First-principles data

* monoclinic CaMg₂AsP in P2₁/c: HSE06 calculated min. direct gap 2.00 eV
* rhombohedral Li₄SrSb₂ in R-3m: HSE06+D3 calculated min. direct gap 2.10 eV, calculated band gap including spin-orbit coupling 0.83 eV, D_calc 4.03 g/cm³, ΔE vs. competing phases 24 meV/atom